First-principles data

PBEsol predicts that intermetallic NpCo₂ (Fd3̄m) (+0.75% biaxial strain parallel to (001)) has a density of 15.27 g/cm3, an average nearest-neighbor distance of 2.503 Å, a shortest Np–neighbor distance in the first coordination shell of 2.757 Å, a largest Np–ligand distance in the first coordination shell of 2.927 Å and an ε_zz (z normal to the (001) plane) of -1.846 %.
r2SCAN gives the strontium palladium bismuth antimonide Sr₄Pd₈Bi₃Sb (Fmm2) (+1.5% biaxial strain parallel to (010)) an electronic DOS in a window of about ±0.4 eV centered on the Fermi energy of 0.439 states/eV per atom, a ΔE vs. the undeformed cell of 3.287 meV/atom and a mean in-plane stress σ_∥ (positive = tensile) of 1.349 GPa.
PET-OMat-S (machine-learned potential) predicts that intermetallic Zr₄MnPd₃ (P4/mmm) has a stiffness matrix element C44 of 35.98 GPa, a ν (Hill average) of 0.409, a polycrystalline longitudinal elastic wave velocity v_l of 4.461 km/s, a polycrystalline transverse sound velocity of 1.749 km/s and a θ_D from elastic constants of 224.9 K.
PBEsol gives FeCo3Si2 (C2/m) (at 10 GPa) a largest Co–ligand distance in the first coordination shell of 3.031 Å and a volume change of -3.951 %.
N12 gives the titanium tin nitride Ti₂SnN (P6₃/mmc) (-2% biaxial strain parallel to (0001)) an electronic DOS in a window of about ±0.2 eV centered on the Fermi energy of 0.718 states/eV per atom, a ΔE vs. the undeformed cell of 6.268 meV/atom and a mean in-plane stress σ_∥ (positive = tensile) of -2.499 GPa.
TASK gives YCa₃NP₂ (Immm) an electron band mass of 0.34 m_0.
SCAN predicts that CdMnS2 (Cm) (+0.5% biaxial strain in the (100) plane) has a magnetization M of 0.0 μB/atom.
r2SCAN+D3(BJ)-ATM predicts that CH₃N₃O₂Se (P1̄) (at the lattice parameters of CH₃N₃O₂S) has an electron band mass of 3.51 m_0.